Calculations on K2TeSe3 (Cc, No. 9) with LDA (remark: doubtful) yield a mean electron effective mass of 0.87 electron masses.